Formula & Space group & Theory & Compression modulus [GPa] & lab value \\
\hline
Sn$_4$Se$_5$ & I4/m & MACE-MPA-0 (machine-learned potential) & 36 & - \\
BaMg$_2$P$_2$O$_8$ & R$\bar{3}$ & PET-OMat-S+D3(BJ) (machine-learned potential) & 79 & - \\
Cu$_3$CdZn$_2$O$_6$ & P3m1 & SevenNet-l3i5 (machine-learned potential) & 116 & - \\
Ta$_3$TiW$_4$ & Cmmm & PBEsol & 246 & - \\
In3Sn2GeSb3 & R3 & HSE06 & 36 & - \\
MgLi2SbS4 & I-42m & PET-OMat-S (machine-learned potential) & 36 & - \\
tetragonal ClLi$_{2}$RbSe & I4mm, tetragonal & vdW-DF2 & 23 & - \\
Cd3SSeTe & P3m1 & Stillinger-Weber (force field) & 50 & - \\
HfGeSi$_2$O$_8$ & Immm & PET-OMAD-S (machine-learned potential) & 252 & - \\
AlCoB & P4/nmm & PBEsol & 201 & - \\
LaRu2BGe2 & P4/mmm & PET-OMAD-S (machine-learned potential) & 145 & - \\
PbSi$_7$C$_2$Ge$_6$ & Imm2 & MACE-MPA-0 (machine-learned potential) & 74 & - \\
TiRhCu$_4$ & F$\bar{4}$3m & PBEsol & 189 & - \\
V$_6$CN$_2$ & P$\bar{3}$1m & HSE06 & 302 & - \\
Ti4AuC2Sb & P-6m2 & PBEsol & 162 & - \\
Zr$_3$MoPd$_2$Si$_3$ & Amm2 & PET-OMat-S (machine-learned potential) & 158 & - \\
YAsO$_3$ & R3m & PBEsol & 73 & - \\
CuAu-ordered CuInS$_2$ & P$\bar{4}$m2 & r2SCAN & 74 & CuInS2 (chalcopyrite, I-42d): bulk modulus 71.1 GPa \\
BiSbSSe$_2$ & P3m1 & PET-OMAD-S+D3(BJ) (machine-learned potential) & 45 & - \\
Zn$_3$Cd$_2$S$_2$Te$_3$ & Cm & PET-MAD-S 1.6 (machine-learned potential) & 50 & - \\
NbMo & Fd$\bar{3}$m & PBEsol & 233 & - \\
Sc$_3$TlIn$_2$Te$_6$ & C2/m & PBEsol & 38 & - \\
Sr$_2$ScO$_3$Cl & P4/nmm & PBEsol & 80 & - \\
W$_2$Ru$_5$Al & Amm2 & PBEsol & 305 & - \\
Pd$_2$Al$_3$Sn & Pn$\bar{3}$m & PBEsol & 117 & - \\
TiZrTa$_2$Si$_2$ & I4mm & HSE06 & 167 & - \\
In4GaP4As & I-4m2 & GFN1-xTB (tight binding) & 67 & - \\
Cs$_2$SnCl$_5$I & I4mm & PBEsol & 11 & - \\
SrAu$_2$CuSn & I$\bar{4}$m2 & HSE06 & 70 & - \\
Rb2BaMgSb2 & P-4m2 & PET-OMAD-S (machine-learned potential) & 17 & - \\
YCd$_2$SbO$_6$ & R3 & MACE-MPA-0 (machine-learned potential) & 139 & - \\
Ca$_4$IrRh$_3$Ag$_2$ & Cm & MACE-MPA-0 (machine-learned potential) & 67 & - \\